According to HSE12s, an Al2InNP2(100) slab [Imm2] (7.5 Å thick film) has a calculated smallest valence-to-conduction band gap at the same k-point of 2.489 eV.
At the HSE06 level, a 2D sheet of germanium(II) oxide (GeO) [Pmn2_1] (1-layer-thick film) shows a calculated smallest valence-to-conduction band gap at the same k-point of 3.916 eV.
At the HSE06 level, the (010) surface of Y2Cu2O5 [C2/m] (7.8 Å film) shows a calculated smallest valence-to-conduction band gap at the same k-point of 0.480 eV.
At the LDA level, an Ag2GeSSe2(100) slab [Cmc2_1] (18.2 Å thick film) shows a calculated smallest valence-to-conduction band gap at the same k-point of 0.520 eV.
According to HSE06, a Ga2In2N3As(11-20) slab [R3m] (5.3 Å thick film) has a calculated smallest valence-to-conduction band gap at the same k-point of 1.318 eV.
At the HSE06 level, the (111) surface plane of cesium hexachlorocerate(IV) (Cs2CeCl6) [Fm-3m] (18.3 Å thick film) shows a calculated smallest valence-to-conduction band gap at the same k-point of 3.508 eV.
According to MS1, a BiRhSe(001) slab [P2_13] (12.6 Å thick film) has a calculated smallest valence-to-conduction band gap at the same k-point of 0.360 eV.
At the GW (G₀W₀@r2SCAN) level, a Sn2PbS2Se(110) slab [Cmc2_1] (5.7 Å thick film) shows a calculated smallest valence-to-conduction band gap at the same k-point of 3.025 eV.
At the HISS level, a Pb2K2AsSb(11-20) slab [P3m1] (4.4 Å thick film) shows a calculated smallest valence-to-conduction band gap at the same k-point of 1.227 eV.
At the N12-SX level, the (001) surface plane of lanthanum tantalate (LaTaO4) [I4_1/a] (8.6 Å thick film) shows a calculated smallest valence-to-conduction band gap at the same k-point of 5.984 eV.
At the r²SCAN level, a Na4RbI5(010) slab [C2/m] (9.3 Å thick film) shows a calculated smallest valence-to-conduction band gap at the same k-point of 3.982 eV.
According to HSE06, a Bi2MgO4(010) slab [C2/m] (5.0 Å thick film) has a calculated smallest valence-to-conduction band gap at the same k-point of 2.786 eV.
According to SCAN+rVV10, a CuSbTe(110) slab [Pnma] (8.2 Å thick film) has a calculated smallest valence-to-conduction band gap at the same k-point of 0.749 eV.
According to HISS, an Al3InBAs5(11-20) slab [R3m] (5.9 Å thick film) has a calculated smallest valence-to-conduction band gap at the same k-point of 0.798 eV.
When bulk CdO (Fm-3m) is measured, the smallest direct gap is 2.28 eV. At the r²SCAN level, a wurtzite cadmium(II) oxide(11-20) slab [P6_3mc] (5.4 Å thick film) shows a calculated smallest valence-to-conduction band gap at the same k-point of 1.196 eV.
According to HSE06, InAl2As2Sb [I-4m2] has a calculated smallest valence-to-conduction band gap at the same k-point of 1.381 eV.
At the HISS level, TiSnS4 [P21/c] (remark: doubtful) shows a calculated smallest valence-to-conduction band gap at the same k-point of 1.073 eV.
According to HSE06, a ZnCd4S5(11-20) slab [R3m] (4.0 Å thick film) has a calculated smallest valence-to-conduction band gap at the same k-point of 3.185 eV.
At the HSE06 level, a (11-20)-cut slab of ScKSe2 (thickness ≈ 14 Å, indices referred to the ordered cell, Ag substituted for the outermost K) shows a calculated smallest valence-to-conduction band gap at the same k-point of 2.356 eV.
According to HSE12s, calcium metaniobate (CaNb2O6) [C2/m] has a calculated smallest valence-to-conduction band gap at the same k-point of 5.618 eV.
According to r2SCAN+D3(BJ), a PdK2S2(100) slab [Immm] (7.2 Å thick film) has a calculated smallest valence-to-conduction band gap at the same k-point of 0.938 eV.
According to PBEsol, Li2O [P42/mnm] has a calculated smallest valence-to-conduction band gap at the same k-point of 3.494 eV.
According to PBEsol, gallium tantalate (GaTaO4) [C2/m] has a calculated smallest valence-to-conduction band gap at the same k-point of 3.835 eV.
At the HSE06 level, a Ca4N2ClI(11-20) slab [R-3m] (7.4 Å thick film) shows a calculated smallest valence-to-conduction band gap at the same k-point of 2.006 eV.
At the HSE03 level, a 2D sheet of Pt2HfS3Se3 [Cm] (1-layer-thick film) shows a calculated smallest valence-to-conduction band gap at the same k-point of 1.619 eV.
According to LDA, the (11-20) surface plane of rubidium hexafluorobismuthate (RbBiF6) [R-3] (15.7 Å thick film) has a calculated smallest valence-to-conduction band gap at the same k-point of 3.190 eV.
According to r²SCAN, a HgCd4S4Se(010) slab [Cm] (6.2 Å thick film) has a calculated smallest valence-to-conduction band gap at the same k-point of 1.861 eV.
At the HSE06 level, a (110)-cut slab of Rb2TeO2F4 (approximately 10 Å in thickness, {10-10}-oriented in the parent hexagonal frame, thallium in place of the outermost rubidium) shows a calculated smallest valence-to-conduction band gap at the same k-point of 4.564 eV.
At the HSE06 level, a Hf3Ba2O8(110) slab [C2/m] (5.7 Å thick film) shows a calculated smallest valence-to-conduction band gap at the same k-point of 4.767 eV.
In the lab, Al0.2Ga0.8Sb (alloy, F-43m) shows a band gap of 0.94 eV (300 K, cast ingot, p-type 8.6e17 to 2.8e18 cm-3, optical). According to HISS, AlGa4Sb5 [I-4m2] has a calculated smallest valence-to-conduction band gap at the same k-point of 1.247 eV.
At the HSE06 level, a 2D sheet of CrCu2S4 [I-42m] (2 ML) shows a calculated smallest valence-to-conduction band gap at the same k-point of 1.569 eV.
At the sX-LDA level, CuMgP [P6_3mc] shows a calculated smallest valence-to-conduction band gap at the same k-point of 0.943 eV.